DFT results

We ran DD-PBE0 on HSE06 geometries on Zn on Si's site next to interstitial C in diamond cubic Si in Fd-3m (charge -1, spin 1/2, about C2v symmetry, nucleus: Si with 1 Zn at 2.29 Å and 3 Si at 2.32 to 2.33 Å, 3.5 Å from the atom with the most spin, mean of 2 alike) (remark: a lower, rearranged state exists) and found that its atomic spin population (Voronoi partitioning) is 0.038 electrons.